First-principles data

PBEsol on rescaled r2SCAN geometries run on OsSi [Pm-3m], free-standing (110) nanofilm (thickness 2.91 nm), thickness of 14 atomic planes (remark: not checked against measurements) finished: energy per atom relative to the bulk crystal at 0 K = 0.113 eV/atom, excess energy per unit nominal surface area at 0 K = 2.07 J/m^2
rev-vdW-DF2 run on Si-terminated C49-TiSi2(021) with one Ti atom 4.2 Å below the surface replaced by W, a shortest, c intermediate, b longest axis (remark: the real surface would probably be partly covered by its own adatoms) finished: perpendicular height of tungsten measured from the outermost atoms of the clean surface = -4.21 Å, off-center displacement of W = 0.06 Å, distance between W and the closest Si atom = 2.58 Å, W Bader charge = 0.18 e, maximum host-atom displacement Δr_max = 0.11 Å
DD-RSH-CAM run on MgZnSe2 [P-4m2], Zn-site P (PZn), chemically ordered alloy finished: ZPL energy for hole capture by the 0 charge state = 2.17 eV, relaxation energy E_rel (hole capture, initial charge 0) = 1.00 eV, average phonon energy ⟨ħω⟩ for hole trapping at a defect of charge 0 = 17 meV, lower bound on the HR factor for hole capture at charge 0 = 59.7, classical energy barrier for hole capture by multiphonon emission at charge 0 = 0.34 eV, peak emission energy Eem for hole capture at charge 0 (if radiative) = 1.17 eV
DFT-r2SCAN run on amorphous In-Zn oxide (In:Zn = 2:1), Zn atom (bonded to 5 O; 3.82 Å from the defect) at an O vacancy holding one H (charge +1; as H on metal; the missing O was bonded to 3 In and 1 Zn; nearest metals In at 2.3 Å, In at 2.4 Å, In at 2.4 Å, Zn at 2.7 Å and In at 2.9 Å) (remark: not checked against measurements; a learned potential made the glass; the structure isn't a minimum in HSE06; includes a lasting rearrangement of the glass; without the cell's charged background, about 0.2 eV higher per unit of positive charge; with the core hole its sign may differ) finished: initial-state Zn 1s core-level shift (CLS) from the mean Zn binding energy in the defect-free film = -0.41 eV, initial-state Zn 1s core-level shift (CLS) from the same atom's binding energy in the pristine structure = -0.17 eV
r2SCAN on HSE06 geometries run on 4H-SiC [P63mc], B on C's site next to Cl on C's site, 4H polytype, charge +1, spin 1/2, on the hexagonal site of C and the quasi-cubic site of C, about Cs symmetry, nucleus: Si with 4 C at 1.88 to 1.91 Å and 1 Si at 2.61 Å, 2.61 Å from the atom with the most spin finished: site spin magnetisation (Voronoi-cell integration) = 0.052 electrons
DFT-r2SCAN run on amorphous ternary oxide containing indium and zinc in a mole ratio of 1 to 3, O atom (bonded to 1 In and 3 Zn; 3.16 Å from the defect) at an O vacancy holding two H (charge 0; as two H on metals; the missing O was bonded to 4 Zn; nearest metals Zn at 1.7 Å, Zn at 2.0 Å, Zn at 2.5 Å, Zn at 3.1 Å and Zn at 3.4 Å) (remark: not checked against measurements; a learned potential made the glass; includes a lasting rearrangement of the glass; with the core hole its sign may differ) finished: initial-state O 1s core-level shift (CLS) from the mean O binding energy in the defect-free film = 0.34 eV, initial-state O 1s core-level shift (CLS) from the same atom's binding energy in the pristine structure = 0.06 eV
r2SCAN+rVV10 run on α-cristobalite SiO2(101) with 4.9 single silanols per nm², gain peak (mostly the rock of CH3 bonded to C) in the infrared difference spectrum (after less before, reacting groups only, field normal to the surface, 20 cm-1 line width) of the step O-H* + Hf(OEt)4 → O-Hf(OEt)3* + EtOH, 1.6 nm² cell (remark: not checked against measurements; the product may have lower forms) finished: IR intensity increase ΔI per cell, as one line of the same peak height = 15 km/mol
HSE06 on r2SCAN geometries run on reduced-density amorphous InGaZnO4 (ρ = 5.24 g cm⁻³), Ga atom (neighbours O at 1.80, 1.80, 1.81 and 1.97 Å; nearest metal In at 3.00 Å; 2.84 Å from the defect) at an O vacancy (charge +2; the missing O was bonded to 1 In and 2 Ga; nearest metals Ga at 2.0 Å, In at 2.6 Å, Zn at 2.8 Å, Ga at 2.8 Å and Ga at 3.2 Å) (remark: such values missed their lab check; a learned potential made the glass; includes a lasting rearrangement of the glass) finished: nuclear quadrupole coupling constant C_Q of ⁷¹Ga = 32.0 MHz, quadrupolar asymmetry = 0.18
ωB97M-V//ωB97X-D3(BJ) run on gas-phase DEA reaction PH2(NiPr2) + e⁻ → PH(NiPr2) + H⁻ (remark: not checked against measurements) finished: thermochemical threshold at 0 K = 2.32 eV
DFT-r2SCAN run on monoclinic HfO2 [P21/c], Cu–C defect pair (Cu_{i}–C_{O}), net charge -1, at the O lattice position having 4 Hf atoms 2.14 to 2.25 Å away finished: average Bader charge of 2 Hf atoms 2.2 Å from the defect center = 2.51 e, Bader effective charge of an individual Hf atom at a distance of 2.3 Å from the defect center = 2.52 e, Bader charge of one O atom 2.4 Å from the defect center (lower value of the 2 types at that distance) = -1.36 e, O QTAIM charge (single atom, 2.4 Å from the defect centre, higher-valued of 2 site types there) = -1.30 e, average Bader charge of 2 O atoms 2.6 Å from the defect center = -1.33 e, Bader effective charge of an individual O atom at a distance of 2.8 Å from the defect center = -1.28 e
harmonic transition-state theory on r2SCAN+rVV10//rev-vdW-DF2 run on step SiH2Cl2* → SiH2Cl* + Cl* on EtCp-precovered CoSi(100) (Co/Si termination, 1.9 EtCp nm⁻²), A = 1.56 nm² (remark: the same calculation in rev-vdW-DF2 missed its lab check on clean surfaces' barriers; the barrier may be too high, as the path starts above the reactants' lowest state; the slab's lower magnetic state isn't used) finished: common logarithm of the rate constant of the back reaction in s⁻¹ per site, at 300 °C and unit coverages = 4.5, base-10 logarithm of the reaction probability per incident gas molecule at 300 °C, if not blocked by the layer = 0.0
LAK on r2SCAN geometries run on GaAlAs2:Be (P-4m2, 12.5% of Al sites, [Be] = 1.4×10²¹ cm⁻³), long-range-ordered alloy, regularly spaced neutral dopants, constrained to the pristine r2SCAN cell, no SO coupling (remark: not checked against measurements) finished: CBM-referenced Gamma-valley energy of the dopant-free host = 0.142 eV, change in Γ-valley energy upon doping, measured from the conduction band edge = 0.009 eV, energy of the electron valley a fraction 0.94 from Γ toward M, referenced to the CBM, undoped host = 0.247 eV, Δ(E_valley − E_CBM) on doping for the conduction valley at fraction 0.94 from Γ toward M = 0.030 eV
DD-PBE0 on HSE06 geometries run on hexagonal La2O3, La-site Cr (CrLa), charge -2, spin 5/2, about C1 symmetry, nucleus: Cr with 2 O at 2.03 Å, part of the defect and with the most spin (remark: this charge is never the stable one; the ground state is unsure) finished: site spin magnetisation (Voronoi-cell integration) = 4.426 electrons
r2SCAN + T-matrix and Boltzmann transport run on B1 MgO, Na interstitial (Na_{i}), 1E20 defects/cc, defect charge +1, free-carrier scattering off (remark: this method missed its lab check on dopants that give free carriers; the defect's scattering is probably a little low) finished: mean inverse phonon lifetime at 2 THz from defect-induced force-constant changes alone = 1300 ns⁻¹, mean inverse phonon lifetime at 3 THz from defect-induced force-constant changes alone = 500 ns⁻¹, mean inverse phonon lifetime at 4 THz from defect-induced force-constant changes alone = 310 ns⁻¹, mean inverse phonon lifetime at 6 THz from defect-induced force-constant changes alone = 340 ns⁻¹, mean inverse phonon lifetime at 8 THz from defect-induced force-constant changes alone = 180 ns⁻¹, mean inverse phonon lifetime at 12 THz from defect-induced force-constant changes alone = 300 ns⁻¹
DD-PBE0 on HSE06 geometries run on monoclinic ZrO2, La–Cl defect pair (LaZr–ClO), charge -1, spin 1/2, on the O site with 3 Zr at a mean 2.09 Å, about C1 symmetry, nucleus: O with 4 Zr at 2.11 to 2.38 Å, 2.13 Å from the atom with the most spin (remark: the sign means little, as η is near 1) finished: ¹⁷O NQCC = 0.49 MHz
LAK on r2SCAN geometries run on P-4m2 phase of GaAlAs2 with silicon substituted for 3.12% of its aluminum atoms (3.4×10²⁰ dopants per cm³), long-range-ordered alloy, regularly spaced neutral dopants, constrained to the pristine r2SCAN cell, no SO coupling (remark: not checked against measurements) finished: CBM-referenced Gamma-valley energy of the dopant-free host = 0.144 eV, change in Γ-valley energy upon doping, measured from the conduction band edge = -0.035 eV, energy of the electron valley a fraction 0.94 from Γ toward M, referenced to the CBM, undoped host = 0.248 eV, Δ(E_valley − E_CBM) on doping for the conduction valley at fraction 0.94 from Γ toward M = 0.007 eV
rev-vdW-DF2 run on bare Ir(111), ordered monolayer of C6H6O (R-OH → RO* + ½ H2, R = phenyl), 4.49 molecules per nm², 2 per cell finished: average number of bonds between adsorbate and surface, Nb = 1.5 per molecule, average distance from the adsorbate's O to the surface Ir atoms it is bonded to = 2.06 Å, d(C_mol–Ir_surf) = 2.25 Å
transition-state theory on r2SCAN+rVV10 run on hydroxylated β-Ga2O3(010) with 5.8 terminal OH nm⁻² plus 5.8 bridging OH nm⁻², reaction O-H* + ZnEt2 → O-ZnEt* + C2H6 (first ligand exchange), simulation cell of area 1.37 nm² (remark: this method missed its lab check on barriers) finished: log10 of the rate constant (s⁻¹) for reaction from the adsorbed state at 100 °C = 9.5, log10 of the rate constant (s⁻¹) for reaction from the adsorbed state at 200 °C = 10.2, log10 of the rate constant (s⁻¹) for reaction from the adsorbed state at 300 °C = 10.7, log10 of the rate constant (s⁻¹) for reaction from the adsorbed state at 400 °C = 11.0
r2SCAN+rVV10 run on TiSi2O6 in non-crystalline form, reaction Si-O + H2O → Si-OH + H-O of one molecule with one Si-O bond, at the TS for cleavage of one typical Si–O bond (length 1.61 Å, Si–O–Si angle 155°, Si center bound to 4 O, departing O to 2 Si) (remark: a learned potential made the glass; other bonds change too) finished: imaginary vibrational frequency with the remaining glass atoms frozen = 366 cm-1, Si(attacked)–O(leaving) distance = 1.81 Å, r(Si_attacked–O_molecule) = 2.02 Å, distance of the transferred hydrogen atom from the molecule's oxygen atom = 1.39 Å, distance between the leaving O and the transferred H = 1.09 Å
LAK on r2SCAN geometries run on amorphous mixed oxide of indium, gallium and zinc in the atomic proportions 2:3:1, O atom (bonded to 2 Ga and 1 Zn; 3.56 Å from the defect) at an O vacancy holding one H (charge +1; as H on metal; the missing O was bonded to 2 Ga and 1 Zn; nearest metals Ga at 1.7 Å, Zn at 2.2 Å, Ga at 2.2 Å, Zn at 2.8 Å and Ga at 3.2 Å) (remark: such values missed their lab check; a learned potential made the glass; includes a lasting rearrangement of the glass) finished: NQCC C_Q for ¹⁷O = 4.94 MHz
PBEsol on HSE06 geometries run on HfZrO4 [Pc], Y–N defect pair (YHf–NO), ferroelectric orthorhombic phase with alternating (001) planes of Hf and Zr, q = +3, S = 1/2, at the O site neighboring 2 Hf and 1 Zr at 2.11 Å on average, near-C1 symmetry finished: total spin-up minus spin-down population of the Hf atoms = 0.01 electrons, total spin-up minus spin-down population of the N atoms = 0.48 electrons, total spin-up minus spin-down population of the O atoms = 0.46 electrons, total spin-up minus spin-down population of the Y atoms = 0.03 electrons, total spin-up minus spin-down population of the Zr atoms = 0.03 electrons
r2SCAN+rVV10 run on As2Se3 in non-crystalline form, reaction As-Se + HCl → As-Cl + H-Se of one molecule with one As-Se bond, at the TS for cleavage of one typical As–Se bond (length 2.42 Å, As–Se–As angle 100°, As center bound to 3 Se, departing Se to 2 As) (remark: a learned potential made the glass; a higher saddle may lie on the way) finished: net atomic charge on the attacked As (Bader) = 0.68 e, partial charge (Bader) on the leaving Se = -0.05 e, Bader effective charge of the Cl atom originating from the molecule = -0.57 e, Bader charge on the transferred H atom = 0.01 e
r2SCAN ΔSCF on r2SCAN+rVV10 geometries run on RuAl(110) (clean surface), Cl atom (bonded to Ta) of intact adsorbed TaCl5, θ = 1.00 nm⁻² (remark: not checked against measurements; at best metastable, as a reacted form is lower; a charge-transfer final state, so the main line may lie higher) finished: ΔEB(Cl 2p3/2) + Φ(adsorbate-free surface), relative to the average over 5 Cl bonded to Ta in gaseous TaCl5 = -3.64 eV, final-state (screening) part of the Cl 2p3/2 shift (relative to Cl bonded to Ta in gaseous TaCl5, a mean over 5 such atoms, after adding the adsorbate-free surface's work function) = -2.02 eV
r2SCAN+rVV10 run on polar orthorhombic (Pca21) HfO2 with Y on 6.25% of the cation sites and compensating vacancies on 1.56% of the O sites, clamped to the polar phase's (111) plane at 0% biaxial strain, in its own lowest orientation, one quasi-random Hf30Y2O63 cell finished: volume per cation = 33.51 Å³, in-plane film stress, averaged over the two in-plane directions (tensile > 0) = 0.3 GPa